Calculated properties

compound & space group & functional & largest atomic spin magnetic moment [μB] \\
\hline
MnCr2O4 & Fd-3m & PBEsol & 3.711 \\